Computed values

Within DFT-r2SCAN, Sn on Si's site next to interstitial H in alpha-quartz SiO2 (space group P3221) (charge +1, atom: O with 1 H at 1.00 Å, 1 Si at 1.71 Å and 1 Sn at 2.09 Å, 1.0 Å from the defect) is found to have a net Bader charge on O in the ground state of -1.45 e and a change in O Bader charge relative to the perfect crystal of 0.17 e. Within r2SCAN on r2SCAN+rVV10 geometries, an O atom (bonded to Mo, and to Hf of the surface) of intact adsorbed MoO2Cl2 on bare monoclinic HfO2(-111) (coverage 0.76 per nm²) is found to have a net Bader charge of the oxygen atom in the ground state of -0.98 e, a Q<sub>Bader</sub> of O (final state, incl. core-hole charge) of -0.65 e and a number of electrons gained by the adsorbate on core-hole formation from Bader analysis, which overestimates the charge transfer of 0.35. Within r2SCAN on r2SCAN+rVV10 geometries, an O atom (in C2F3O2; bonded to C, and to Al of the surface) of reacted CF3COOH (split into C2F3O2 (on Al) and H (on O)) on bare alpha-Al<sub>2</sub>O<sub>3</sub> (0001) (adsorbed at an areal density of 0.73/nm²) (remark: other products may be lower) is found to have a net Bader charge of the oxygen atom in the ground state of -1.33 e, a Q<sub>Bader</sub> of O (final state, incl. core-hole charge) of -0.75 e and a number of electrons gained by the adsorbate on core-hole formation from Bader analysis, which overestimates the charge transfer of 0.17.